Computed values

TiNbAlC (P63mc) / DFT (r2SCAN) / ρ: 5.270 g/cm3 / avg. NN distance r_NN: 2.317 Å / lattice parameter a: 3.067 Å / c: 13.90 Å / shortest Al–X distance (X any atom): 2.873 Å
WNi2Al3 intermetallic (P4/mmm) / DFT (r2SCAN) / ρ: 8.212 g/cm3 / avg. NN distance r_NN: 2.518 Å / lattice parameter a: 2.758 Å / c: 10.16 Å / average of the 12 shortest interatomic distances from the W site: 2.804 Å
VWN (Imma) / DFT (r2SCAN) / ρ: 12.26 g/cm3 / avg. NN distance r_NN: 2.049 Å / lattice parameter a: 4.111 Å / b-axis lattice constant: 4.188 Å / c: 7.831 Å / average of the 3 shortest interatomic distances from the V site: 2.045 Å
MgGeZn2S4 (Pmm2) / hybrid DFT (HSE06) / ρ: 2.947 g/cm3 / avg. NN distance r_NN: 2.373 Å / lattice parameter a: 3.834 Å / b-axis lattice constant: 8.820 Å / c: 5.931 Å / mean bond length at the S site for 4-fold coordination: 2.446 Å
WZr3C4 (tungsten zirconium carbide) (Amm2) / DFT (r2SCAN) / ρ: 6.799 g/cm3 / avg. NN distance r_NN: 2.069 Å / lattice parameter a: 3.516 Å / b-axis lattice constant: 7.027 Å / c: 9.994 Å / average of the 4 shortest interatomic distances from the Zr site: 2.207 Å
HgCu2S2Te (P3m1) / DFT (r2SCAN) / ρ: 6.517 g/cm3 / avg. NN distance r_NN: 2.363 Å / lattice parameter a: 3.870 Å / c: 20.41 Å / average of the 4 shortest interatomic distances from the Cu site: 2.355 Å
AlB2-type ScB2 (P6/mmm) / DFT (r2SCAN) / ρ: 3.666 g/cm3 / avg. NN distance r_NN: 2.053 Å / lattice parameter a: 3.143 Å / c: 3.525 Å / mean bond length at the Sc site for 12-fold coordination: 2.530 Å [lab value: density 3.65 g/cm³, a = 3.146, c = 3.518 Å (hexagonal)]
BaSr2Y4O9 (barium strontium yttrium oxide) (R3) / DFT (r2SCAN) / ρ: 5.122 g/cm3 / avg. NN distance r_NN: 2.282 Å / lattice parameter a: 6.001 Å / c: 25.33 Å / mean bond length at the Sr site for 3-fold coordination: 2.486 Å / mean bond length at the Ba site for 3-fold coordination: 2.636 Å